Simulation summary

formula	symmetry	case	functional	remark	result
amorphous Si2N2O surface terminated with 1.7 NH2, 3.4 OH and 3.4 NH groups per nm²	-	band of the scissor of NH2 bonded to Si (2 modes per cell), A_cell = 1.2 nm²	DFT (PBEsol)	not checked against measurements; one small patch, and a learned potential made the glass	IR intensity per cell with the field normal to the surface 67 km/mol
gaseous Mo(CO)(NH3)⁻	-	quartet, anion of: ammine(carbonyl)molybdenum	r2SCAN-D4//ωB97X-D3(BJ)	the doublet is spin-contaminated, so the true gap may differ much	electronic energy of the doublet relative to the quartet 0.34 eV
antipolar o-ZrO2 (Pbca) with Ti substituted at 6.25% of the cation sites	-	on a (001) polar-phase template at 0% epitaxial strain, in its own energetically favored orientation, one Zr30Ti2O64 quasirandom configuration	r2SCAN+rVV10	-	cell volume normalised by the number of cation sites 33.24 Å³; half the trace of the in-plane stress tensor (tensile positive) -0.2 GPa
subsurface interstitial O under the Al(111) surface	-	2.0 O atoms/nm², most stable site up to 2.15 Å deep	r2SCAN+rVV10 on rescaled rev-vdW-DF2 geometries	the same calculation in rev-vdW-DF2 missed its lab check on pure metals	absorption energy E_abs (O from gaseous H2O minus H2, negative values exothermic) -1.31 eV; energy with respect to surface-adsorbed O 0.87 eV
AbC/AcB structure of antiparallel (AP) bilayer PtSe2	-	P = 1 GPa along the layer normal, ABC notation starting at the bottom, uppercase for anion sites	r2SCAN+rVV10	not checked against measurements	VBM relative to the vacuum level above (at 0.21 of the way from Γ to K) -5.299 eV; contribution of layer 1 from the bottom to the valence band maximum 53 %; contribution of layer 2 from the bottom to the valence band maximum 47 %; energy of the conduction band bottom at 0.50 of the Γ-to-M distance, measured from the vacuum level above -4.549 eV; layer-resolved CBM weight (layer 1, numbered bottom to top) 46 %; layer-resolved CBM weight (layer 2, numbered bottom to top) 54 %
clean copper (111) surface	-	reaction RuO4 → RuO3* + O* at a full inhibitor layer of ethanol (bound by EtOH → C2H5O* + ½ H2; 4.7 per nm²), less one molecule per cell,, slab cell with a surface area of 1.48 nm²	optB88-vdW//r2SCAN+rVV10	not checked against measurements; the inhibitors move aside, over an unknown barrier	reaction energy before product desorption, relative to the separated reactants -2.74 eV
slab model of the monoclinic HfO2 (111) surface (P21/c, free-standing, 5 cation layers)	-	surface loading of 4 H2O for every 49 Å² of each face	one-shot HSE06 on r2SCAN+rVV10 orbitals and geometries	not checked against measurements; sensitive to the arrangement of H	ionisation energy minus that of the adsorbate-free film (taken from the bulk valence band edge, mean of both sides) -1.06 eV
(CH3)3CN adsorbate layer on the Si termination of hexagonal MoSi2(10-11)	-	lateral cell area: 1.78 nm²	rev-vdW-DF2	-	work function of the adsorbate-covered surface at 2.2 per nm² 3.90 eV; average net Bader charge on each adsorbate at 2.2 nm^-2 -1.43 e; work function of the adsorbate-covered surface at 2.8 per nm² 3.76 eV; average net Bader charge on each adsorbate at 2.8 nm^-2 -1.44 e; work function of the adsorbate-covered surface at 3.4 per nm² 3.61 eV; average net Bader charge on each adsorbate at 3.4 nm^-2 -1.44 e
gas-phase reaction RuO4 + Si(CH3)(OSiH3)3 → RuO3(OSi(OSiH3)3)(CH3)	-	second reactant: a molecular model of a methyl; surface modeled: a low-k organosilicate	ωB97X-D3(BJ)	a species has a lower, rearranged form	separation in the product of the silicon and carbon atoms whose bond was cleaved 3.50 Å; MBO(Si···C) for the cleaved bond in the product 0.00; r(Ru–C) for the bond formed in the product 2.12 Å; Mayer bond order of the new Ru-C bond in the product 0.89; r(Si–O) for the bond formed in the product 1.63 Å; Mayer bond order of the new Si-O bond in the product 1.13
reaction TiCpN* → TiN* + (Cp)* on N/Ti-terminated TiN(100)	-	-	harmonic transition-state theory on optB88-vdW//rev-vdW-DF2	the same calculation in rev-vdW-DF2 missed its lab check on barriers	log10 k_f(200 °C) in s⁻¹ -3.0; log10 k_f(300 °C) in s⁻¹ -0.2; log10 k_f(400 °C) in s⁻¹ 1.8; log₁₀(k_−1/s⁻¹), reverse step, per site with θ = 1 for each reacting adsorbate, T = 300 °C 11.5
bare a-InGaZnO4	-	F atom (in ClF2; bonded to Cl, and to In of the surface) of reacted ClF3 (split into ClF2 (on In and O) and F (on Zn)), coverage 0.86 × 10¹⁴ cm⁻²	PBEsol ΔSCF on r2SCAN+rVV10 geometries	its lab check passed, but had no case like this; one small patch, and a learned potential made the glass; other products may be lower; less sure, as electrons probably drifted into a level that the hole pulls down	F 1s binding energy (referenced to the vacuum level of the adsorbate-free surface, calibrated to one measured line) 690.87 eV
rutile (TiO2)	-	nitrogen interstitial defect	r2SCAN with HSE06 band edges	a lower state may be missing; the host's gap is unsure	(+3/−1) thermodynamic transition level above the valence band edge 1.82 eV; (+3/−1) thermodynamic transition level below the conduction band edge 1.56 eV; (−1/−3) thermodynamic transition level above the valence band edge 2.63 eV; (−1/−3) thermodynamic transition level below the conduction band edge 0.75 eV
gas-phase reaction Ba(NEtMe)2 → Ba(NEtMe) + NEtMe	-	-	a collision-limit estimate on CCSD(T)//PBE0-D3(BJ)	not checked against measurements	log10(k∞,max/s⁻¹) at 200 °C -9.2; log10(k∞,max/s⁻¹) at 300 °C -4.2; log10(k∞,max/s⁻¹) at 400 °C -0.6
adsorbate-free Mo(110)	-	B atom (in B2H5; bonded to 3 H and B, and to 3 Mo of the surface) of reacted B2H6 (split into B2H5 (on Mo) and H (on Mo)), coverage 0.89 × 10¹⁴ cm⁻²	RPBE ΔSCF on r2SCAN+rVV10 geometries	its lab check passed, but had no case like this; other products may be lower	B 1s XPS peak position on a Fermi-referenced binding-energy scale calibrated with one measured line 189.47 eV
α-cristobalite SiO2(101) with 4.9 single silanols per nm²	-	C atom (in a molecule with no bond to the surface; bonded to 2 C and N) of intact adsorbed aniline, coverage 0.61 per nm²	r2SCAN+rVV10	-	d_C-C 1.40 Å; d(C–N) 1.40 Å; height above the topmost non-hydrogen atom of the adsorbate-free surface 1.9 Å
Cu2O(100) surface bearing 5.6 bridging OH groups per nm², representing the native oxide of copper	-	tetrakis(dimethylamido)zirconium adsorbed, slab cell with a surface area of 1.43 nm²	rev-vdW-DF2//r2SCAN+rVV10	not checked against measurements; includes a rearrangement of the surface	energy change on adsorption of the intact molecule (negative if bound) -1.17 eV
2H-WS2	#194	nitrogen–nitrogen complex (N(S)–N(S)), 2H polytype, at the measured lattice, charge 0, atom: W with 2 N at 2.01 Å and 4 S at 2.42 to 2.45 Å, 2.0 Å from the defect	r2SCAN ΔSCF	such values missed their lab check, which had only other elements	W 4f binding energy shift with respect to the pristine bulk 0.11 eV; initial-state term of ΔE_B(W 4f) (defective minus perfect crystal) 0.12 eV; final-state contribution to the W 4f core-level shift relative to the perfect crystal -0.01 eV
O interstitial in amorphous In-Zn-O (In:Zn = 5:1)	-	at a site where it rests at charge 0 as a peroxide ion, with O bonded to In at 2.24 Å, In at 2.26 Å, In at 2.48 Å, and O bonded to Zn at 1.99 Å, In at 2.16 Å, In at 2.47 Å	DD-PBE0	a learned potential made the glass; not checked against measurements, and a related check on crystals missed; a single hole may be bound too weakly; one site in one model; a lower form of another sort isn't counted	correlation energy U including structural relaxation -1.13 eV
β-Si3N4	#176	sulfur on the nitrogen site, N 2c site on the threefold axis, +1 charge state, free-carrier scattering neglected, defect concentration 1 × 10²⁰ cm⁻³, directionally averaged	HSE06 (partly with r2SCAN force constants) + T-matrix and Boltzmann transport	the same calculation in r2SCAN missed its lab check on dopants that give free carriers; the defect's scattering is probably a little low; this method makes the pure crystal's conductivity far too high	lattice thermal conductivity κ_L at 300 K for a boundary mean free path of 20 nm 19.9 W m-1 K-1; lattice thermal conductivity κ_L at 300 K for a boundary mean free path of 100 nm 42.1 W m-1 K-1; lattice thermal conductivity κ_L at 300 K for a boundary mean free path of 1000 nm 79.9 W m-1 K-1
low-k organosilicate glass (SiCOH) with a 1:3 CH3:Si ratio (Si30C10O55H30 supercell)	-	one NO molecule, at the bottleneck of one simulation cell, centered 1.45 Å from the nearest atom of the unperturbed glass, shortest guest–host contact N···H 2.37 Å	r2SCAN on r2SCAN+rVV10 geometries	not checked against measurements; the glass is a bond-switching model; the search can miss sites where the gas takes an electron or reacts	activation energy for permeation, from the gas phase to the top of the easiest path through the glass 0.57 eV
corundum (Al2O3)	-	lanthanum on the aluminum site, charge +2, spin 1, about C1 symmetry, nucleus: O with 4 Al at 1.86 to 1.99 Å, 2.57 Å from the atom with the most spin	PBEsol on HSE06 geometries	-	isotropic ¹⁷O HFCC -1.52 MHz; axial component of the ¹⁷O hyperfine tensor, (A∥ − A_iso)/2 -4.24 MHz; ¹⁷O NQCC 1.70 MHz; site spin magnetisation (Voronoi-cell integration) 0.052 electrons
Ru	#194	Al substituting for Ru at the (10-11) coherent twin boundary	DFT (r2SCAN)	-	net Bader charge on Al at the tighter of the fault-plane sites 2.08 e; shortest Al–neighbor bond length on the tighter site in the fault plane 2.547 Å; Bader charge on Al in the bulk-like region far from the fault 2.04 e; shortest interatomic distance to Al at a site far from the fault 2.668 Å; relaxation volume far from the fault 0.7 Å³
amorphous In-Ga-Zn-O (In:Ga:Zn = 3:1:2)	-	Zn atom (bonded to 4 O at 1.96 to 2.07 Å), defect-free, melt-quenched sample 3	HSE06 on r2SCAN geometries	such values missed their lab check; a learned potential made the glass	⁶⁷Zn quadrupole coupling C_Q (eQV_zz/h) 19.5 MHz
CCCCC dissociation into CCC and C2 on the Ni-terminated (100) surface of δ-Ni2Si (lattice axes b < a < c)	-	-	RPBE//rev-vdW-DF2	not checked against measurements	reaction energy at infinite separation of the adsorbed species 0.32 eV
gaseous In(OH)2	-	name: dihydroxoindium	PBE0-D3(BJ)//ωB97X-D3(BJ)	not checked against measurements	IP_vert 8.61 eV; adiabatic IP 7.72 eV; electron affinity (vertical) 1.82 eV; adiabatic electron affinity (AEA) 2.28 eV; negative-ion vertical detachment energy 2.60 eV
intermediate in the aqueous cleavage of the Si-Si bond of Si(SiH3)2(OH)-SiH3 (a cluster model of silicon) by HF with acetic acid	-	3 further explicit waters, etchant at 1 mol/L, its parts already together, associative path; at this point: adduct	B3LYP-D4/C-PCM	-	Si–Si(leaving group) distance 2.486 Å; interatomic distance between Si and F in the new bond 1.819 Å; angle between the newly formed bond and the leaving-group bond 176 deg
polar orthorhombic (Pca21) ZrO2 with Mg on 6.25% of the cation sites and compensating vacancies on 3.12% of the O sites	-	stress-free, one quasi-random Zr30Mg2O62 cell	r2SCAN+rVV10	-	ρ 5.795 g/cm3; effective infrared-active mode frequency 274 cm^-1
gas-phase dissociative ionization e⁻ + TeMe(NCO) → TeMe⁺ + NCO + 2 e⁻	-	-	PBE0-D3(BJ)//ωB97X-D3(BJ)	not checked against measurements	thermochemical threshold at 0 K 10.89 eV
t-HfO2:Mg (P42/nmc) with 3.12% Mg on the cation sublattice and 1.56% charge-compensating V_O on the O sublattice	-	on a (111) polar-phase template at 0% epitaxial strain, in its own energetically favored orientation, one Hf31MgO63 quasirandom configuration	DFT (r2SCAN)	not checked against measurements; the tetragonal cell is distorted, and is tetragonal only on average	calculated electronic band gap (counting any defect levels) 4.9 eV
vacant O site near the boundary between non-crystalline Al2O3 and non-crystalline SiO2	-	2.6 Å into the amorphous Al2O3 from interface 1, total charge +1, reaction: H in the O vacancy → the vacancy + H on a nearby anion	DFT (r2SCAN)	one path at one site in one model; the products have a lower arrangement; not checked against measurements	reverse barrier 0.48 eV; reaction energy ΔE_r (E_FS − E_IS) 3.08 eV
amorphous Ga-Zn-O with Ga:Zn = 1:5	-	O atom (bonded to 1 Ga and 3 Zn; 2.81 Å from the defect) at interstitial H (charge -1; as H on metal; nearest metals Zn at 1.6 Å, Zn at 1.8 Å, Zn at 2.6 Å, Ga at 2.9 Å and Zn at 3.2 Å)	HSE06 on r2SCAN geometries	such values missed their lab check; a learned potential made the glass; usually not the lowest form at this charge	C_Q (e²qQ/h) of ¹⁷O -3.46 MHz
rocksalt YS	-	after r2SCAN structural relaxation	HSE06 + Boltzmann transport with a constant relaxation time	the same calculation in r2SCAN missed its lab check on Hall coefficients for a constant mean free path	ordinary Hall coefficient R_0 in the weak-field limit at 295 K (negative for electron-like carriers) -2.24 ×10⁻¹⁰ m³/C